{"formula": "diffusion of the interstitial B along the (110) twin boundary in MnP-type NiSi", "xc": "RPBE", "remark": "not checked against measurements; the defect's lowest form includes an antisite, and might come apart; some host atoms leave their sites in the lowest form", "energy change on moving the defect from bulk NiSi to the boundary (negative if energetically favourable) [eV]": -0.42}